LuMg2S3 (P-3m1), (10-12) surface by r2SCAN meta-GGA => surface formation energy 0.58 J/m^2